Simulation summary

## Au$_3$In$_3$Nd (Pmmn), (121)-oriented surface
r2SCAN meta-GGA results
E$_{vac}$ − E$_{F}$: 4.08 eV

## Mn3FeAl4 (P4/mmm), (110) surface
r2SCAN meta-GGA results
E$_{vac}$ − E$_{F}$: 4.52 eV

## rock-salt holmium arsenide(100) slab
r2SCAN meta-GGA results
E$_{vac}$ − E$_{F}$: 4.05 eV

## Heusler SnPd$_{2}$Tm(110) slab
r2SCAN+rVV10 results
E$_{vac}$ − E$_{F}$: 3.79 eV

## Ba-Rh-Sn compound BaRh$_{3}$Sn$_{2}$ (P6/mmm, No. 191), (10$\bar{1}$1) face
r2SCAN meta-GGA results
E$_{vac}$ − E$_{F}$: 3.96 eV

## Fe-Ni-Zn compound Fe$_{4}$Ni$_{5}$Zn (Pmmm, No. 47), (001) face
r2SCAN meta-GGA results
E$_{vac}$ − E$_{F}$: 4.53 eV

## half-Heusler CuMgSb(110) slab (F$\bar{4}$3m, No. 216)
r2SCAN meta-GGA results
E$_{vac}$ − E$_{F}$: 3.92 eV

## vanadium telluride V$_{5}$Te$_{4}$ (C2/m, No. 12), (40$\bar{3}$) face
r2SCAN meta-GGA results
E$_{vac}$ − E$_{F}$: 4.07 eV

## Co-Zn compound CoZn$_{3}$ (P6$_{3}$/mmc, No. 194), (0001) face
r2SCAN meta-GGA results
E$_{vac}$ − E$_{F}$: 4.52 eV

## La-Ni-Pb compound La$_{12}$Ni$_{6}$Pb (Im$\bar{3}$, No. 204), (321) face, spin-paired calculation
r2SCAN meta-GGA results
E$_{vac}$ − E$_{F}$: 2.83 eV

## manganese niobium sulfide MnNb$_{3}$S$_{6}$ (P6$_{3}$22, No. 182), (0001) face
r2SCAN+rVV10 results
E$_{vac}$ − E$_{F}$: 4.06 eV

## scandium titanium nitride ScTi$_{2}$N$_{3}$ (Immm, No. 71), (010) face
r2SCAN meta-GGA results
E$_{vac}$ − E$_{F}$: 2.46 eV

## CoInGe (Pnma), (001) surface
r2SCAN meta-GGA results
E$_{vac}$ − E$_{F}$: 4.19 eV

## Mn$_{6}$Si$_{2}$B(10$\bar{1}$0) slab (P$\bar{6}$2m, No. 189)
r2SCAN meta-GGA results
E$_{vac}$ − E$_{F}$: 4.14 eV

## Mn-Ir-Ga compound MnIr$_{2}$Ga$_{4}$ (R$\bar{3}$m, No. 166), (01$\bar{1}$5) face
r2SCAN meta-GGA results
E$_{vac}$ − E$_{F}$: 4.66 eV

## Lu-Fe-Al compound Lu$_{2}$FeAl$_{3}$ (R$\bar{3}$m, No. 166), (11$\bar{2}$0) face
r2SCAN meta-GGA results
E$_{vac}$ − E$_{F}$: 4.04 eV